Calculated properties

SnO (tin monoxide) (Pmn21), under biaxial strain of -1.5% in the (100) plane, other dimensions fixed / PBEsol+D3 / calculated smallest direct gap 1.780 eV [lab value: unstrained SnO (P4/nmm): smallest direct gap 2.27 eV]
Pb2AlNbO6 (Fm-3m), uniaxial [110] strain of +1.2% / GLLB-SC / hole effective mass (harmonic mean over directions) 0.530 m0
scheelite-type barium tungstate (I41/a), shear strain of +2.25% between the [001] and [110] directions / r²SCANh / calculated smallest direct gap 6.134 eV
NbW2Te6 (Cm) / rVV10 / D(E) averaged from about 0.2 eV below to about 0.2 eV above EF 0.505 states/eV per atom
Gd2CN2O2 (P-3m1), +1.5% (0001) biaxial strain / HSE06 / hole effective mass (harmonic mean over directions) 3.100 m0 / largest on-site spin moment 6.929 μ_B
RhGa2 (P4/mmm) / MACE-MPA-0 (machine-learned potential) / K0 121 GPa
SbS (P-3m1) / optB88-vdW / cell volume per atom 27 Å^3/atom
Ca2YS3 (P-3m1) / r²SCAN+D3(BJ)-ATM / D(E) averaged from about 0.2 eV below to about 0.2 eV above EF 0.216 states/eV per atom
Mn2W5 (C2/m) / MACE-MPA-0 (machine-learned potential) (remark: without LO-TO splitting) / top zone-centre optical mode 226 cm-1
CoAl6Ge2 (P-62c) / MACE-MPA-0 (machine-learned potential) / formation energy from the elements 0.0 eV/atom
RbAuO2 (Cmcm) / HSE06@PBE / calculated smallest direct gap 3.670 eV
BaMgAg2V2O8 (P-3), under uniaxial strain of +1.6% in the [0001] direction, other dimensions fixed / HSE06 / mean nearest-neighbour distance 1.908 Å / shortest Ag–neighbor distance in the first coordination shell 2.351 Å / maximum first-shell bond length around silver 2.470 Å
Fe14CoNi (I4/mmm), +2% (001) biaxial strain / WC / D(E) averaged from about 0.4 eV below to about 0.4 eV above EF 0.964 states/eV per atom / spin polarisation of the electronic states near the Fermi level 7.51 % / largest on-site spin moment 2.451 μ_B
Ti2Ir2Co2ZnGa (P-4m2) / PBEsol / K0 223 GPa
V2CrMo3Mn6 (I4mm), at 1.5 GPa / r²SCAN / length of lattice vector a 4.054 Å / unit cell dimension c 17.84 Å / density ρ 8.736 g cm⁻³ / mean nearest-neighbour distance 2.466 Å / shortest Mn–neighbor distance in the first coordination shell 2.424 Å / maximum first-shell bond length around manganese 2.867 Å
MgCd2Zn4Te7 (R3m) / AK13 / hole effective mass (harmonic mean over directions) 0.451 m0